[r²SCAN] triclinic ZnSr4O5 [P-1]: magnetic moment = 0.00 μB per atom
[r²SCAN] monoclinic Co2Cu3Sr2N3 [Pc]: magnetic moment = 0.01 μB per atom
[r2SCAN+rVV10] trigonal ZrCrSe3F [P-3m1]: magnetic moment = 0.00 μB per atom
[r2SCAN+U] triclinic Mn3F8 [P-1]: magnetic moment = 1.18 μB per atom